initially bare Cu(111), after adsorbing 18.2 N per nm², reaction NH3(g) → N(surface) + 3/2 H2(g), 0.66 nm² cell by RPBE//r2SCAN+rVV10 (remark: r2SCAN+rVV10 missed its lab check; a rebuilt layer, which a real surface needn't reach) => mean reaction energy (from zero up to this coverage) 2.41 eV
isolated Cl⁰–Ge⁰ atom pair, lowest electronic state found, head-on collision, vs. center-of-mass energy by scalar-relativistic PBE0 (remark: not checked against measurements) => distance of closest approach (at 1000 eV) 0.511 Å, distance of closest approach (at 3000 eV) 0.3382 Å
fcc Ir, C_i, in the lowest-energy configuration along its migration path by GGA-PBEsol (remark: this method missed its lab check) => relaxation volume 8.0 Å³
AlHCp adsorbed on Al-terminated Al3Ta(110) by rev-vdW-DF2 => net Bader charge on the adsorbate -0.46 e, work function change on adsorption (one adsorbate per 1.4 nm²) -0.35 eV, highest harmonic wavenumber of the adsorbate 3129 cm-1
SiO2 (amorphous, 4.1 surface OH per nm²), C atom (in a molecule with no bond to the surface; bonded to 3 H and N; one of 10 alike) of intact adsorbed Ta(NMe2)5, surface coverage 0.69 nm⁻² by PBEsol ΔSCF on r2SCAN+rVV10 geometries (remark: its lab check passed, but had no case like this; one small patch, and a learned potential made the glass; the surface is metastable, as it has a lower form; at best metastable, as a reacted form is lower) => core-level C 1s binding energy (from the vacuum level of the adsorbate-free surface, calibrated to one measured line) 290.49 eV
Ir3Ge7 (space group Im-3m), r2SCAN structure by r²SCAN => product ρλ of resistivity and mean free path (constant mean free path) 136 ×10⁻¹⁶ Ω m²
amorphous oxide with a metal composition of In:Ga:Zn = 1:3:6, Zn atom (neighbours O at 1.93, 2.07 and 2.17 Å; H at 1.59 Å; nearest metal Ga at 2.72 Å; 1.59 Å from the defect) at an O vacancy holding one H (charge 0; as H on metal; the missing O was bonded to 1 Ga and 2 Zn; nearest metals Ga at 1.7 Å, Zn at 1.8 Å, Zn at 2.2 Å, Zn at 2.6 Å and Ga at 3.2 Å) by LAK on r2SCAN geometries (remark: not checked against measurements; a learned potential made the glass; the isotropic part lacks core polarization; this form is never the stable one in HSE06) => isotropic ⁶⁷Zn hyperfine coupling -34.4 MHz, principal ⁶⁷Zn hyperfine value (smallest in size) -23.2 MHz, principal ⁶⁷Zn hyperfine value (middle in size) -36.3 MHz, principal ⁶⁷Zn hyperfine value (largest in size) -43.6 MHz
subsurface interstitial B under the Ni/Si-terminated NiSi(111) surface, axes b < a < c, 1.3 B atoms/nm², most stable site up to 2.15 Å deep by rev-vdW-DF2 (remark: this method missed its lab check on pure metals) => absorption energy (B taken from gaseous BH3 minus 3/2 H2, negative if exothermic) -0.10 eV, energy relative to B on the surface 0.91 eV
the gas-phase reaction Cu(hfac)2(OMe2) → Cu(hfac)2 + Me2O, hfac: hexafluoroacetylacetonato by a collision-limit estimate on PBE0-D3(BJ) (remark: not checked against measurements) => log10 of an upper bound on the high-pressure rate constant in s⁻¹ (200 °C) 12.3
amorphous In-Ga-Zn oxide (In:Ga:Zn = 2:1:3), O atom (bonded to 1 In and 3 Zn at 1.99 to 2.16 Å), defect-free, quenched sample 1 by HSE06 on r2SCAN geometries (remark: such values missed their lab check; a learned potential made the glass) => quadrupole coupling C_Q of ¹⁷O -2.68 MHz
AlHCl* dissociation to AlH* + Cl* at the (0001) surface of cobalt by r2SCAN+rVV10//rev-vdW-DF2 (remark: the same calculation in rev-vdW-DF2 missed its lab check; the saddle is mainly another motion than the bond's breaking) => activation barrier from the adsorbed reactant 0.06 eV
bare a-HfO2 slab, etch step SOCl2(g) → Cl (on 1 Hf) + SOCl (on 1 Hf and 1 O) (SOCl2 breaking its S-Cl bond), 1.19 nm² supercell by r2SCAN+rVV10 (remark: one patch of a glass that a learned potential made) => Cl-S distance at the transition state (a bond that the reaction breaks) 2.35 Å, lower bound on the transition state's imaginary frequency 72 cm-1
the reaction CH3CHO* → CH3CO* + H* on Al/Rh-terminated RhAl(110) by rev-vdW-DF2 (remark: not checked against measurements) => reaction energy (each species adsorbed separately) -0.46 eV
4H-SiC (space group P63mc), vacancy of C next to a vacancy of C, 4H polytype, charge 0, on the C site with 4 Si at 1.89 Å by r²SCAN (remark: the vacancy's electrons may be shared out unevenly) => Bader charge of Si (one atom 3.3 Å from the defect's centre, the lower in value of 2 sorts there) 1.76 e, Bader charge of Si (one atom 3.3 Å from the defect's centre, the higher in value of 2 sorts there) 2.14 e, Bader charge of C (one atom 3.4 Å from the defect's centre) -2.70 e, Bader charge of C (mean over 4 atoms 4.0 Å from the defect's centre) -2.69 e, Bader charge of C (one atom 4.6 Å from the defect's centre) -2.70 e
elementary step COOH* → CO* + OH* on TiN(100) with mixed N/Ti termination by harmonic transition-state theory on rev-vdW-DF2 (remark: this method missed its lab check on barriers; the saddle is mainly another motion than the bond's breaking) => log10 of the forward rate constant in s⁻¹ (200 °C) 8.6, log10 of the forward rate constant in s⁻¹ (300 °C) 9.3, log10 of the forward rate constant in s⁻¹ (400 °C) 9.8, log10 of the backward rate constant in s⁻¹ (300 °C, per site at unit coverages) 3.7
gaseous GeFCl2⁻, singlet, anion of: dichlorofluorogermyl radical by ωB97X-D3(BJ) => Ge-F distance 1.804 Å, Ge-Cl distance (center to ligand) 2.306 Å, Cl-Ge-Cl angle 97 degrees, Cl-Ge-F angle 96 degrees